Computed values

Formula & Space group & Functional & Result \\
\hline
tetragonal Na3PS4 & - & DFT (r2SCAN) & mean Bader charge (Na) 0.87 e; mean Bader charge (P) 1.50 e; mean Bader charge (S) -1.03 e \\
C7H8N2O & C2/c & r²SCAN+rVV10 & volume 9.0 Å³ per atom \\